r2SCAN+rVV10 predicts that Zr substituting for Zn at the 180° domain wall on (213̄0) in wurtzite ZnO (an IDB* with a kink every 2½ cells, whose step moves those kinks, charge +2, one defect per 89 Å² of wall) (remark: not checked against measurements) has a barrier to domain-wall motion in the defect-free reference, same wall area of 0.491 eV.